Calculated properties

N5 Na1 Ta3 (Cmcm) was studied in r2SCAN meta-GGA, where its colour CIELAB (L*) equals 53, its colour CIELAB (a*) equals 4, its colour CIELAB (b*) equals -13 and its colour CIELAB (C*) equals 13.
Within r2SCAN meta-GGA, Pt3 Sc2 Sr1 (P4/mmm) is found to have a colour CIELAB (L*) of 80, a colour CIELAB (a*) of 0.00, a colour CIELAB (b*) of 15 and a colour CIELAB (C*) of 15.